At the r2SCAN+rVV10 level, Hg$_{2}$SeTe (R3m) shows a V/N of 32 Å³ per atom. At the PBEsol level, MgZn$_{4}$SeTe$_{4}$ (Imm2) (-2.4% uniaxial strain along [001]) shows a V/N of 28 Å³ per atom. According to PBEsol, WPd3 (I4/mmm) (at 5 GPa) has a V/N of 14 Å³ per atom. According to PET-MAD-S 1.6 (machine-learned potential), Sc$_{2}$HfIr$_{2}$ (P$\bar{3}$m1) has a formation energy from the elements of -0.9 eV atom⁻¹. At the rSCAN level, Ga$_{3}$NAs$_{2}$ (P3m1) (-1.2% biaxial strain in the (10-10) plane) shows an electronic DOS in a window of about ±0.2 eV centered on the Fermi energy of 0.071 states/eV per atom. Experimentally, Mg2GeO4 (spinel, Fd-3m) has an optical gap of 5.1 eV (film, spectroscopic ellipsometry). At the HISS level, spinel magnesium orthogermanate shows a computed smallest valence-to-conduction band gap at the same k-point of 6.609 eV. At the PBEsol level, Pb$_{3}$Sn$_{2}$S$_{3}$Se$_{2}$ (R3m) (at 1 GPa) shows a lowest optical-branch frequency at the BZ center (negative for an imaginary mode) of 36.18 cm-1. According to HSEsol, FrK4Br5 (Immm) (+1.2% uniaxial strain along [010]) has a computed smallest valence-to-conduction band gap at the same k-point of 5.147 eV.